{"formula": "reaction Ru(cymene)(chd)* → Ru(cyclo[CH2CHCHCHCHCH])(cymene)* + H* on Ru(10-11)", "case": "chd: 1,3-cyclohexadiene, cymene: p-cymene", "xc": "harmonic transition-state theory on RPBE//rev-vdW-DF2", "remark": "an adsorbate's ring lies on the surface, and has nearly left its metal; a lower path, on which other bonds change too, may exist", "log10 of the reverse rate constant in s⁻¹ at 300 °C, per site at unit coverages": -8.4}
{"formula": "splitting of surface-bound CoCl2 into surface-bound CoCl and Cl on the Al/Co-terminated (110) face of CoAl already carrying 17.6 adsorbed cobalt atoms per square nanometer", "case": "0.91 nm² surface supercell", "xc": "harmonic transition-state theory on RPBE//rev-vdW-DF2", "remark": "may include the slab's own magnetism; an adsorbed state may be short-lived; the barrier may be too high, as the path starts above the reactants' lowest state", "log10 of the reverse rate constant in s⁻¹ at 300 °C, per site at unit coverages": 7.8}
{"formula": "the reaction Ir(EtCp)(cod)* + O* → Ir(cod)* + cyclo[C(CH2CH3)(O)CHCHCHCH]* on Ir(211)", "case": "cod: 1,5-cyclooctadiene", "xc": "harmonic transition-state theory on RPBE//rev-vdW-DF2", "remark": "the saddle is only one stage's, and another may be higher; the barrier may be far too high, as the path may not begin at the reactant's lowest pose; DFT didn't follow the whole path", "log10 of the reverse rate constant in s⁻¹ at 300 °C, per site at unit coverages": -19.5}
{"formula": "SiF3CH3(ads) → CH3(ads) + SiF3(ads) on mixed-terminated (Co/Si) CoSi2(110)", "xc": "harmonic transition-state theory on RPBE//rev-vdW-DF2", "remark": "DFT didn't follow the whole path", "log10 of the reverse rate constant in s⁻¹ at 300 °C, per site at unit coverages": 0.2, "reactive sticking coefficient at 300 °C (log10)": -17.9}
{"formula": "WCl6* dissociation to WCl5* + Cl* on the (112) face of Si-terminated tetragonal WSi2 carrying 4.8 CH3 per nm²", "case": "1.24 nm² surface supercell", "xc": "harmonic transition-state theory on optB88-vdW//rev-vdW-DF2", "remark": "the same calculation in rev-vdW-DF2 missed its lab check on clean surfaces' barriers; an adsorbed state may be short-lived; the barrier may be too high, as the path starts above the reactants' lowest state; the layer rearranges into a higher form than its reference, and a lower one may exist", "log10 of the reverse rate constant in s⁻¹ at 300 °C, per site at unit coverages": 8.8}
{"formula": "reaction SiH2Cl2* → SiH2Cl* + Cl* on Si-terminated MnP-type RhSi(011) (axes b < a < c) precovered with 4.4 CH2CHCH2 per nm²", "case": "1.58 nm² surface supercell", "xc": "harmonic transition-state theory on r2SCAN+rVV10//rev-vdW-DF2", "remark": "the same calculation in rev-vdW-DF2 missed its lab check on clean surfaces' barriers; the layer rearranges into a higher form than its reference, and a lower one may exist; the barrier may be too high, as the path starts above the reactants' lowest state", "log10 of the reverse rate constant in s⁻¹ at 300 °C, per site at unit coverages": -10.5}
{"formula": "SiH2I2* → SiHI2* + H* on Co/Si-terminated CoSi(100) with 3.4 preadsorbed CO per nm²", "case": "1.17 nm² surface supercell", "xc": "harmonic transition-state theory on rev-vdW-DF2", "remark": "this method missed its lab check on clean surfaces' barriers", "log10 of the reverse rate constant in s⁻¹ at 300 °C, per site at unit coverages": 11.0, "log10 of the reactive sticking probability at 300 °C, assuming no blocking by the layer": 0.0}
{"formula": "Mo(N(CH3)2)4(NH3)(ads) → Mo(N(CH3)2)4(ads) + NH3(ads) on the Mo/N-terminated β-Mo2N(001) surface", "xc": "harmonic transition-state theory on r2SCAN+rVV10//rev-vdW-DF2", "remark": "the same calculation in rev-vdW-DF2 missed its lab check on barriers; may include the slab's own magnetism; the program warned about an electronic state; the barrier may be far too high, as the path may not begin at the reactant's lowest pose; no saddle, as the path falls straight to the products; further bonds break past the saddle", "log10 of the reverse rate constant in s⁻¹ at 300 °C, per site at unit coverages": -1.0}
{"formula": "splitting of CH3OH* into CH3* and OH* on the (110) face of molybdenum with preadsorbed chlorine at 8.9 × 10¹⁴ cm⁻²", "case": "1.12 nm² surface supercell", "xc": "harmonic transition-state theory on RPBE//rev-vdW-DF2", "remark": "the layer rearranges into a higher form than its reference, and a lower one may exist", "log10 of the reverse rate constant in s⁻¹ at 300 °C, per site at unit coverages": 2.1, "log10 of the reactive sticking probability at 300 °C, assuming no blocking by the layer": -24.1}
{"formula": "the reaction H2O* + F* → HF* + OH* on Al/Cu-terminated θ-CuAl2(101)", "xc": "harmonic transition-state theory on optB88-vdW//rev-vdW-DF2", "remark": "the same calculation in rev-vdW-DF2 missed its lab check on barriers", "log10 of the reverse rate constant in s⁻¹ at 300 °C, per site at unit coverages": 12.8}
{"formula": "the reaction RhCl(CO)2* + AlH3* → AlH3Cl* + Rh(CO)2* on Rh(111)", "xc": "harmonic transition-state theory on RPBE//rev-vdW-DF2", "remark": "a ligand is bound by another atom than usual", "log10 of the reverse rate constant in s⁻¹ at 300 °C, per site at unit coverages": -4.7}
{"formula": "the reaction Ta(CH3)2(NH2)Cl2* → Ta(CH3)(NH2)Cl2* + CH3* on N-terminated ε-TaN(10-11)", "xc": "harmonic transition-state theory on RPBE//rev-vdW-DF2", "log10 of the reverse rate constant in s⁻¹ at 300 °C, per site at unit coverages": 1.1}
{"formula": "SiCl2OH(ads) → SiCl2(ads) + OH(ads) on Mo/Si-terminated t-MoSi2(110)", "xc": "harmonic transition-state theory on optB88-vdW//rev-vdW-DF2", "remark": "the same calculation in rev-vdW-DF2 missed its lab check on barriers", "log10 of the reverse rate constant in s⁻¹ at 300 °C, per site at unit coverages": 11.1}
{"formula": "SiH2I2* → SiHI2* + H* on Ni/Si-terminated NiSi(111) with 2.6 preadsorbed PF3 per nm²", "case": "1.16 nm² surface supercell", "xc": "harmonic transition-state theory on RPBE//rev-vdW-DF2", "remark": "an adsorbed state may be short-lived; the barrier may be too high, as the path starts above the reactants' lowest state; the layer rearranges into a higher form than its reference, and a lower one may exist", "log10 of the reverse rate constant in s⁻¹ at 300 °C, per site at unit coverages": -3.6}
{"formula": "the reaction TiBr4* + SiI3* → TiBr3* + SiBrI3* on Si-terminated C49-TiSi2(021) (axes a < c < b)", "xc": "harmonic transition-state theory on rev-vdW-DF2", "remark": "this method missed its lab check on barriers; the surface itself rearranges; close to its periodic image, so may depend on the cell's size; only an estimate, as no saddle converged; further bonds break past the saddle", "log10 of the reverse rate constant in s⁻¹ at 300 °C, per site at unit coverages": 9.2}
{"formula": "dissociation of adsorbed Si3H8 into adsorbed SiH3SiHSiH3 and adsorbed H on Ni-terminated δ-Ni2Si(100), axes ordered b < a < c, at a CO precoverage of 5.7 nm⁻²", "case": "1.05 nm² surface supercell", "xc": "harmonic transition-state theory on RPBE//rev-vdW-DF2", "remark": "the layer rearranges into a higher form than its reference, and a lower one may exist; an adsorbate has partly split", "log10 of the reverse rate constant in s⁻¹ at 300 °C, per site at unit coverages": 9.2}
{"formula": "Si3H8* dissociation into SiH3SiHSiH3* and H* on Si-terminated TaSi2(10-12) with 7.9 preadsorbed Br atoms per nm²", "case": "1.53 nm² surface supercell", "xc": "harmonic transition-state theory on RPBE//rev-vdW-DF2", "remark": "the surface itself rearranges; an adsorbed state may be short-lived; the layer has a lower arrangement that the search missed; the layer rearranges into a higher form than its reference, and a lower one may exist; may include a further rebuilding of the surface; only an estimate, as no saddle converged", "log10 of the reverse rate constant in s⁻¹ at 300 °C, per site at unit coverages": 2.7}
{"formula": "elementary step BH2N(C(CH3)(NCH3))(CH3)* → BH2* + Me-amd* on the (0001) surface of cobalt", "case": "Me-amd: N,N'-dimethylacetamidinate", "xc": "harmonic transition-state theory on optB88-vdW//rev-vdW-DF2", "remark": "the same calculation in rev-vdW-DF2 missed its lab check on barriers", "log10 of the reverse rate constant in s⁻¹ at 300 °C, per site at unit coverages": 11.0, "reactive sticking coefficient at 300 °C (log10)": 0.0}
{"formula": "bond scission in Al(CH3)3* to give Al(CH3)2* and CH3* on Al-terminated Al3Ti(110) with a pre-existing F adlayer of 15.0 atoms per nm²", "case": "1.4 nm² surface supercell", "xc": "harmonic transition-state theory on rev-vdW-DF2", "remark": "this method missed its lab check on clean surfaces' barriers; the surface itself rearranges; the layer rearranges into a lower form than its reference; the layer has a lower arrangement that the search missed; the saddle has no imaginary mode on a rigid slab; may include a further rebuilding of the surface; the saddle is mainly another motion than the bond's breaking", "log10 of the reverse rate constant in s⁻¹ at 300 °C, per site at unit coverages": -6.4}
{"formula": "reaction ScI* + H* → Sc* + HI* on Sc/Si-terminated ScSi(010) (axes c < a < b)", "xc": "harmonic transition-state theory on rev-vdW-DF2", "remark": "this method missed its lab check on barriers; the saddle is mainly another motion than the bond's breaking", "log10 of the reverse rate constant in s⁻¹ at 300 °C, per site at unit coverages": 12.9}